Formula  Space group  System  Functional  Remark  Result
Li₃HTeO₄  P2₁/m  Cu at the Li position (site 1 of 2), substituted fraction x = 1/12  rVV10  -  substitution energy 3.33 eV
Pd₇Au  Fm3̄m  Co at the Pd position (next to 2 Au and 10 Pd), Co doping level: 3.57%  DFT-PBEsol  -  DOS within ~0.4 eV of E_F 1.464 states/eV per atom; spin polarization near the Fermi level -17.34 %; net spin magnetic moment per cell 9.017 μB; largest local spin magnetic moment μ_spin 2.253 μB
Y3RhGa3Sn2  P-62m  (10-10) surface, 18.6 Å film  N12  -  DOS within ~0.2 eV of E_F 0.389 states/eV per atom
Y2Ni4Ge3Si  P-4m2  Au substituting for Ni (site 2 of 3), 1 in 16  DFT-HSE06  doubtful: it includes the strain energy of another functional's geometry  substitution energy 0.42 eV
Ba₂Au₃Sn₄Ge  P4̄m2  -  TM  -  DOS within ~0.4 eV of E_F 0.381 states/eV per atom
full-Heusler CrCo₂Ge  -  -  DFT-PBEsol  -  unit-cell edge length a 5.659 Å; volumetric mass density 8.886 g/cm^3; average nearest-neighbor distance 2.451 Å; shortest interatomic distance d_min 2.451 Å
BaCoS₂O₈  C2/m  neutral He in an interstitial position, supercell size: 36 atoms, reference: pure elements  vdW-DF2  doubtful: it includes the strain energy of another functional's geometry  E_form 0.17 eV
BaGaGeH  P3m1  -  MACE-MPA-0+D3(BJ) (machine-learned potential)  -  mean atomic volume 20.7 Å^3/atom
SrPt₃  R3̄m  -  DFT-r2SCAN  -  unit-cell edge length a 5.487 Å; c-axis lattice parameter 26.61 Å
SrCaTi₂O₆  I4̄2m  -  DFT-HSE06  -  formation energy per atom -3.31 eV per atom
Pt4Ag  R-3m  (10-11) surface, 9.5 Å film  DFT-r2SCAN  -  DOS within ~0.2 eV of E_F 1.264 states/eV per atom
Ca₉Bi₃N₂  P3̄m1  neutral vacancy on the N sublattice, supercell size: 28 atoms, reference: pure elements  DFT-r2SCAN  -  E_form 4.22 eV
Ca₂ScMoO₆  C2/m  vanadium at the Mo position, substituted fraction x = 1/4  HISS  -  net spin magnetic moment per cell 3 μB; largest local spin magnetic moment μ_spin 0.855 μB
AuInSn  F-43m  Zn substituting for In, 1 in 8  DFT (LDA)  doubtful: it includes the strain energy of another functional's geometry  substitution energy 0.31 eV
Sc8Te  P-62m  -  HSE03  -  DOS within ~0.2 eV of E_F 0.796 states/eV per atom
Pb₂HfZr₅O₁₄  Pm  -  DFT-r2SCAN  -  mean atomic volume 14.8 Å^3/atom